Calculated properties

amorphous In-Ga oxide (In:Ga = 2:1), O atom (bonded to 3 In and 1 Ga; 3.24 Å from the defect) at interstitial H (charge -1; as a hydroxyl; nearest metals Ga at 2.3 Å, Ga at 2.4 Å, In at 2.6 Å, In at 2.8 Å and Ga at 3.0 Å) | r²SCAN (remark: not checked against measurements; a learned potential made the glass; it may ionize in a larger cell; metals trap two of the electrons, and in HSE06 such forms are almost never as stable as charge +1; includes a lasting rearrangement of the glass; without the cell's charged background, about 0.2 eV higher per unit of positive charge; with the core hole its sign may differ) | initial-state ΔBE(O 1s) vs. the O mean in the defect-free film: 0.15 eV | initial-state ΔBE(O 1s) vs. the same atom without the defect: 0.08 eV
non-crystalline Ga-Zn oxide of metal composition Ga:Zn = 5:1, O atom (bonded to 2 Ga and 1 Zn; 2.80 Å from the defect) (the higher in shift of 2 such) at interstitial H (charge -1; as H on metal; nearest metals Zn at 1.6 Å, Ga at 1.8 Å, Ga at 2.7 Å, Ga at 2.8 Å and Ga at 2.8 Å) | r²SCAN (remark: not checked against measurements; a learned potential made the glass; usually not the lowest form at this charge; without the cell's charged background, about 0.2 eV higher per unit of positive charge; with the core hole its sign may differ) | initial-state ΔBE(O 1s) vs. the O mean in the defect-free film: 0.23 eV | initial-state ΔBE(O 1s) vs. the same atom without the defect: 0.08 eV
non-crystalline In-Zn oxide of metal composition In:Zn = 1:1, O atom (bonded to 2 In and 1 Zn; to 3 In and 1 Zn without the defect; 3.99 Å from the defect) at an O vacancy (charge +2; the missing O was bonded to 3 In and 1 Zn; nearest metals Zn at 1.8 Å, In at 2.5 Å, In at 2.7 Å, In at 2.7 Å and Zn at 3.0 Å) | r²SCAN (remark: not checked against measurements; a learned potential made the glass; includes a lasting rearrangement of the glass; without the cell's charged background, about 0.2 eV higher per unit of positive charge; with the core hole its sign may differ) | initial-state ΔBE(O 1s) vs. the O mean in the defect-free film: -0.26 eV | initial-state ΔBE(O 1s) vs. the same atom without the defect: -0.47 eV
non-crystalline In-Ga oxide of metal composition In:Ga = 1:5, O atom (bonded to 3 Ga; 2.62 Å from the defect) at an O vacancy holding one H (charge -1; as H on metal; the missing O was bonded to 3 Ga; nearest metals Ga at 1.8 Å, Ga at 1.8 Å, Ga at 2.0 Å, Ga at 3.3 Å and Ga at 3.6 Å) | r²SCAN (remark: not checked against measurements; a learned potential made the glass; metals trap two of the electrons, and in HSE06 such forms are almost never as stable as charge +1; without the cell's charged background, about 0.2 eV higher per unit of positive charge; with the core hole its sign may differ) | initial-state ΔBE(O 1s) vs. the O mean in the defect-free film: -0.37 eV | initial-state ΔBE(O 1s) vs. the same atom without the defect: -0.17 eV